Computed values

Within r2SCAN+U, VO (Cmcm) is found to have a bulk modulus of 184 GPa.